First-principles data

* low-density a-InGaZnO₄ model with ρ = 5.24 g·cm⁻³, O atom (bonded to 1 In, 1 Ga and 1 Zn; 3.19 Å from the defect) at an O vacancy holding two H (charge 0; as two H on metals; the missing O was bonded to 2 Ga and 1 Zn; nearest metals Ga at 1.9 Å, Zn at 2.1 Å, Ga at 2.2 Å, In at 3.4 Å and Ga at 3.7 Å): HSE06 on r2SCAN geometries (remark: such values missed their lab check; a learned potential made the glass; the sign means little, as η is near 1) quadrupole coupling C_Q of ¹⁷O 5.37 MHz
* bixbyite indium oxide, defect pair of an O vacancy defect and an interstitial H atom (Vac_O–Hᵢ), charge +1, C1 symmetry, local vibrational mode: the highest of 3: r2SCAN (remark: the H fills the vacancy) isotope shift of the harmonic wavenumber (D in place of the defect's H) -293.0 cm-1, harmonic H/D wavenumber ratio (D in place of the defect's H) 1.380
* amorphous multicomponent oxide with In, Ga and Zn cations in a mole ratio of 1:3:6, O atom (bonded to 1 In, 1 Ga and 1 Zn; 2.91 Å from the defect) at interstitial H (charge -1; as H on metal; nearest metals Ga at 1.6 Å, Zn at 2.0 Å, Zn at 2.1 Å, Zn at 3.2 Å and Zn at 3.3 Å): LAK on r2SCAN geometries (remark: such values missed their lab check; a learned potential made the glass; usually not the lowest form at this charge) quadrupole coupling C_Q of ¹⁷O 5.98 MHz
* vacuum-separated Hf₀.₅Zr₀.₅O₂ (010) slab containing 6 cation planes and constructed from the non-centrosymmetric orthorhombic structure (space group Pca2_1), c as the polar axis, Hf layers alternating with Zr layers, each surface carrying 2 adsorbed HCl per 27 Å²: HSE06 on r2SCAN+rVV10 geometries (remark: not checked against measurements; sensitive to the arrangement of H; the k-mesh can miss a band edge) electron affinity (from the bulk band edge, mean of both faces) 3.81 eV
* hexagonal cobalt (P6₃/mmc), Os at an Co lattice site, (0001)⟨11-20⟩ edge dislocation,, slip vector 1/3⟨11-20⟩, slip plane (0001), line sense along ⟨1-100⟩, linear defect density 1 per 8.7 Å: RPBE distance from Os to its nearest atom (in the bulk) 2.53 Å, Löwdin charge of Os (in the bulk) -0.16 e, Hirshfeld moment of Os (in the bulk) 0.10 μB
* wurtzite AlN with 12.5% Sr and 12.5% Si on the cation sublattice, stress-free, Al₃₆Sr₆Si₆N₄₈ SQS supercell, one configuration, monodomain: LDA (remark: not checked against measurements) elastic constant C11 302 GPa, elastic constant C12 133 GPa, elastic constant C13 105 GPa, elastic constant C33 317 GPa, elastic constant C44 87 GPa
* adsorbed cyclo-CH₂CH₂CHCHCH on the (110) surface of molybdenum: rev-vdW-DF2 shortest bond from adsorbate C to surface Mo 2.15 Å, longest C-C bond length within the adsorbate 1.56 Å
* bare m-HfO₂(001) surface, etch step NF3(g) → F (on 2 Hf) + NF2 (on 1 Hf) (NF3 breaking its N-F bond), in-plane supercell area: 1.06 nm2: r2SCAN+rVV10 (remark: not checked against measurements; the surface is metastable, as it has a lower form) activation barrier (from the adsorbed state) 0.11 eV, transition-state energy (relative to the separated reactants) -0.41 eV, reverse barrier 1.05 eV, overall barrier (largest rise from any state to a later one) 0.11 eV
* β-Si₃N₄(0001) surface with 6.0 NH₂ and 6.0 NH groups per nm², N atom (in C4H14N3Ti; bonded to 2 C and Ti; accepting an H bond from N; one of 2 alike) of the adsorbed product of the step N-Ti(NMe2)3* + NH3 → N-Ti(NH2)(NMe2)2* + HNMe2 (earlier: Ti(NMe2)4 binds at N-H and loses NMe2 as HNMe2), surface concentration Γ = 0.67 nm⁻²: r2SCAN on r2SCAN+rVV10 geometries (remark: the product may have lower forms) Bader charge of N (ground state) -1.27 e, Bader charge of N (with the core hole, counting its charge) -1.20 e, adsorbate's gain of Bader electrons with the core hole (which overstates the charge transfer) 0.18, range of the initial-state N 1s shifts over the like atoms (highest less lowest) 0.08 eV
* gaseous Mo(OMe)3⁻, triplet, anion of: trimethoxomolybdenum: PBE0-D3(BJ)//ωB97X-D3(BJ) (remark: the singlet is spin-contaminated, so the true gap is probably about twice this) electronic energy of the singlet relative to the triplet 0.41 eV
* the aqueous cleavage of the Si-H bond of SiH(GeH3)2-H (a cluster model of SiGe) by water, 3 further explicit waters, in pure water, direct path with no adduct: ωB97M-V/C-PCM//B3LYP-D4 (remark: this method missed its lab check) Gibbs energy of the reactant complex relative to the separated reactants (25 °C) 35.2 kJ/mol, Gibbs energy of the transition state relative to the separated reactants (Si-O forms, Si-H breaks and 4 H transfers, 25 °C) 138.3 kJ/mol, Gibbs energy of the product complex relative to the separated reactants (25 °C) -28.3 kJ/mol
* Σ7 (321)[-111] symmetric tilt grain boundary in diamond-cubic Si: PBEsol (remark: not checked against measurements) grain boundary energy 0.621 J/m²
* amorphous SiO2 with 4.1 OH per nm², reaction O-H* + Ru(cymene)(chd) → O-Ru(chd)(cymene·H)* (Ru(cymene)(chd) = (1,3-cyclohexadiene)(p-cymene)ruthenium) at a full inhibitor layer of (dimethylamino)trimethylsilane (bound by SiMe3(NMe2) + H* → SiC3H9* + C2H7N; 2.8 per nm²), 1.45 nm² cell, gas at 10 Pa: transition-state theory on optB88-vdW//r2SCAN+rVV10 (remark: not checked against measurements; from a constrained structure, not a true saddle; includes a rearrangement of the surface; one patch of a glass that a learned potential made; the final products' energy is unknown; the slab has a lower form; with estimated vibrations) log10 of the net rate per site in s⁻¹, ignoring competing reactions (150 °C) -43.2, log10 of the net rate per site in s⁻¹, ignoring competing reactions (250 °C) -35.5, log10 of the net rate per site in s⁻¹, ignoring competing reactions (350 °C) -30.2
* vacuum-separated Hf₀.₅Zr₀.₅O₂ (001) slab containing 6 cation planes and constructed from the non-centrosymmetric orthorhombic structure (space group Pca2_1), polar axis c, Hf and Zr in alternate planes, 1×2 cell, with 2 × (OH⁻ added on the positive face and H⁺ added on the negative face), doped with 1 La for Hf and 1 interstitial H per 53 Å² cell, dopants in the outermost cation layer at the polarization's positive face: r2SCAN+rVV10 (remark: not checked against measurements) mean effective coordination number of La 6.0, mean bond length of La 2.477 Å, mean Bader charge of La 2.20 e, shortest distance from La to H 4.70 Å, mean change in the bond vectors far from the dopants 0.01 Å
* α-gallium oxide (R3̄c), Sn atom occupying a Ga lattice site (Sn_Ga), direction-averaged, q = +1, n_def = 1e20 cm⁻³, carrier-phonon scattering not included: r2SCAN + T-matrix and Boltzmann transport (remark: this method missed its lab check on dopants that give free carriers; the defect's scattering is probably a little low) lattice thermal conductivity at 200 K 26.4 W/(m K), lattice thermal conductivity at 400 K 11.4 W/(m K), lattice thermal conductivity at 600 K 7.40 W/(m K)
* hcp ruthenium: r2SCAN (remark: not checked against measurements) squared Drude plasma energy (along a) 74.4 eV², squared Drude plasma energy (along c) 93.7 eV²
* Ru monomer on a monolayer of Co strained pseudomorphically to Cu(100): transition-state theory on r2SCAN+rVV10 with PBEsol's prefactor (remark: not checked against measurements; the adatom is metastable, as it's lower once it enters or rearranges the surface; the added element's arrangement is assumed; the prefactor is assumed, and may be tenfold off) rate per path of exchange with a surface atom (25 °C) 4.4e-08 s⁻¹, rate per path of exchange with a surface atom (100 °C) 0.00042 s⁻¹, rate per path of exchange with a surface atom (250 °C) 14 s⁻¹, rate per path of exchange with a surface atom (400 °C) 4600 s⁻¹
* tetragonal copper dialuminide (I4/mcm), Ti atom occupying an Al lattice site (Ti_Al), theta phase, supercell of 96 atoms when defect-free: r2SCAN (remark: leaves out electrons at density maxima between the atoms) Bader charge of Ti 1.12 e
* amorphous In-Ga oxide (In:Ga = 1:1), Ga atom (bonded to 5 O; 3.28 Å from the defect) at an O vacancy (charge +2; the missing O was bonded to 2 In and 1 Ga; nearest metals In at 2.1 Å, In at 2.7 Å, Ga at 3.0 Å, Ga at 3.1 Å and Ga at 3.2 Å): r2SCAN (remark: not checked against measurements; a learned potential made the glass; includes a lasting rearrangement of the glass; without the cell's charged background, about 0.2 eV higher per unit of positive charge; with the core hole its sign may differ) initial-state Ga 1s binding-energy shift (relative to its element's mean in the defect-free film) -0.28 eV, initial-state Ga 1s binding-energy shift (relative to the same atom without the defect) 0.19 eV
* Si-O bond breaking by H2O, with assistance from H₃PO₄, in the water-solvated Si(OH)₂F-OSi(OH)₃ cluster model of SiO₂, 3 additional explicit H₂O, etchant at 1 mol L⁻¹, alternative pathway (associative) rather than the lowest found: ωB97M-V/C-PCM//B3LYP-D4 (remark: this method missed its lab check) Gibbs energy barrier at 25 °C (largest rise from the reactants or any minimum reached first) 71.6 kJ/mol
* zinc-blende indium arsenide (F4̄3m), Bi atom occupying an In lattice site (Bi_In): DD-RSH-CAM (remark: spin-orbit coupling matters here, and is left out; a charge may not be stable; a lower state may be missing; this method missed its lab check) transition level above valence band (+2/+1) 0.21 eV, transition level below conduction band (+2/+1) 0.32 eV
* columnar-ordered Sc-substituted wurtzite GaN (Sc on 16.7% of cation sites, filled columns parallel to the c axis), Ga₄₀Sc₈N₄₈ periodic cell, no epitaxial constraint, relaxed lattice, free of domain walls: r2SCAN (remark: the same calculation in r2SCAN+rVV10 missed its lab check) piezoelectric constant d33 5.1 pm/V, piezoelectric constant d31 -2.2 pm/V, piezoelectric constant d15 -3.1 pm/V, piezoelectric constant d33,f of a clamped film (along c) 3.58 pm/V
* bulk crystalline LaF₃ (P-3c1), etch reaction LaF3(s) + 2 H(Me2amd)(g) → LaF(Me2amd)2(g) + 2 HF(g) (Me2amd = N,N'-dimethylacetamidinate): HSE06-D3(BJ)//r2SCAN+rVV10 (remark: only r2SCAN+rVV10 has a lab check's verdict) overall reaction energy per atom removed 5.23 eV
* gaseous Ti(OMe)3(SMe), name: (methanethiolato)trimethoxotitanium: ωB97X-D3(BJ) largest O-Ti-S angle 109 degrees
* H interstitial near the amorphous HfO₂/monolayer WSe₂ interface, 0.4 Å into the monolayer WSe2 from interface 1, bonded to 1 O at charge +1, bonded to 1 Hf at charge -1: HSE06+D3(BJ) (remark: one site in one model; its depth differs with its charge; this method missed its lab check) effective correlation energy U (charge 0) -2.92 eV
* bromellite (beryllium oxide), interstitial Ni atom (Niᵢ): HSE06 (remark: a lower state may be missing; a further charge may be stable; this method missed its lab check) lowest stable charge -2 e
* hydrogenated amorphous silicon nitride (SiN:H) with 20% H (modelled as Si44N62H26), reaction Si-H + HBr → Si-Br + H2 of one molecule with one Si-H bond, at one 1.48 Å bond picked for a low transition state, with the attacked Si bonded to H at 1.48, N at 1.74, N at 1.75 and N at 1.78 Å, and the leaving H to 1 Si: r2SCAN+rVV10 (remark: the glass is a bond-switching model) computed gap of the cell at Γ (before the molecule comes) 3.54 eV, computed gap of the cell at Γ (with the molecule beside it, before it reacts) 3.52 eV, computed gap of the cell at Γ (at the transition state) 3.24 eV, computed gap of the cell at Γ (in the product) 3.59 eV
* 4H-SiC (112̄0) surface with the remaining sites H-covered, reaction SiCl2(g) → SiCl2* (addition to dangling bonds; the Si atom bridges the two sites) at two bonded surface atoms (bare Si and bare C), 1.07 nm² simulation cell: r2SCAN+rVV10 (remark: not checked against measurements) reaction energy (from the separated reactants to the product) -2.22 eV
* single iron adatom on a bare TiN(100) surface: r2SCAN+rVV10 (remark: this method missed its lab check on metal adatoms; the program warned about an electronic state) adsorption energy from the free atom (negative if bound) -2.576 eV
* cassiterite (tin dioxide), Sc atom occupying a Sn lattice site (Sc_Sn), defects of charge -1 at 1 × 10²⁰ cm⁻³, no scattering by free electrons or holes: HSE06 (partly with r2SCAN force constants) + T-matrix and Boltzmann transport (remark: the same calculation in r2SCAN missed its lab check on dopants that give free carriers; the defect's scattering is probably a little low) mean phonon-defect scattering rate (1.5 THz) 0.34 ns⁻¹, mean phonon-defect scattering rate (2 THz) 1.0 ns⁻¹, mean phonon-defect scattering rate (3 THz) 5.8 ns⁻¹, mean phonon-defect scattering rate (4 THz) 25 ns⁻¹, mean phonon-defect scattering rate (6 THz) 45 ns⁻¹, mean phonon-defect scattering rate (8 THz) 43 ns⁻¹
* gaseous RhCp(CO)(PMe3), name: carbonyl(cyclopentadienyl)(trimethylphosphine)rhodium: PBE0-D3(BJ)//ωB97X-D3(BJ) (remark: not checked against measurements; the ion is at best metastable; a dipole-bound anion wouldn't show in this basis) adiabatic electron affinity -0.11 eV
* surface reaction Al(CH₃CH(CH₂)CH₃)F₂(ads) → Al(CH₃CH(CH₂)CH₃)F(ads) + F(ads) on IrAl(110) with Al/Ir termination: rev-vdW-DF2 (remark: this method missed its lab check) activation barrier from the adsorbed reactant 0.77 eV, energy of the transition state relative to the gas-phase reactant -1.44 eV